With TPSS, we obtain for Pb1 Ta1 Ti2 (P4/mmm) a formation energy of -0.07 eV per atom.